Simulation summary

Crystal  Space group  Theory  Bulk modulus [GPa]  experimental value
LiGa2  P6/mmm  DFT-PBEsol  52  -
SiSn  P63mc  DFT-PBEsol  62  -
AgAu7  Fm-3m  EAM (force field)  162  -
Pd  Fm-3m  DFT-PBE  171  bulk modulus = 180.8 GPa (300 K)